Simulation summary

one Ne atom on free-standing graphene with a 21.8° tilt boundary of pentagons and heptagons; transition-state theory on r2SCAN+rVV10 (remark: not checked against measurements; rough, by a factor of ten or more; no tunnelling); log10 k (through-sheet barrier-crossing rate k in s⁻¹ per opening, from gas at 1 bar, 25 °C): -213.1; log10 of the pre-exponential factor in s⁻¹ for permeation per pore from the gas at 1 bar and 25 °C: 4.4; log10 k (through-sheet barrier-crossing rate k in s⁻¹ per opening, from gas at 1 bar, 400 °C): -91.3; log10 of the pre-exponential factor in s⁻¹ for permeation per pore from the gas at 1 bar and 400 °C: 5.0
isolated Se atom on suspended monolayer h-BN with one B monovacancy; transition-state theory on HSE06-D3(BJ) on r2SCAN+rVV10 geometries (remark: not checked against measurements; only between two bound sites, not for getting free; leaving the opening costs more; rough, by a factor of ten or more; no tunnelling); log10 of the hopping rate in 1/s over the barrier through the sheet, from the landing position at 25 °C: -44.7; log10 of the hopping rate in 1/s over the barrier through the sheet, from the landing position at 400 °C: -12.7